Computed values

Within r2SCANh, an O atom occupying a F lattice site (4-fold site) in Na2ScAgF6 (sodium scandium silver fluoride) (space group #146) (1 in every 24 substituted) (remark: doubtful) is found to have a computed largest energy gap near the Fermi level of 2.759 eV. Within HSE06 hybrid DFT, a neutral Ar interstitial in PbSn5Se6 (space group C2/m) (36-atom cell) (remark: doubtful: the cells may differ in a second way, such as a distortion that only some of them made, so their differences needn't come from the stated change) is found to have a computed largest energy gap near the Fermi level of 0.402 eV and a computed E_LUMO − E_HOMO of 0.402 eV.